Simulation summary

Task: estimate the LAK on r2SCAN geometries result for an O atom (of a hydroxyl; neighbours In at 2.12 Å (which has 5 O), Zn at 2.19 Å (5 O), In at 2.32 Å (5 O); H at 0.967 Å; 0.97 Å from the defect) at interstitial H (charge -1; as a hydroxyl; nearest metals Zn at 2.4 Å, In at 2.7 Å, Zn at 2.8 Å, In at 2.9 Å and In at 2.9 Å) in low-density amorphous InGaZnO4 (5.24 g/cm³) (remark: such values missed their lab check; a learned potential made the glass; it may ionize in a larger cell; metals trap two of the electrons, and in HSE06 such forms are almost never as stable as charge +1).
Answer: ¹⁷O QCC (C_Q) -6.86 MHz and asymmetry parameter of the nuclear quadrupole interaction 0.56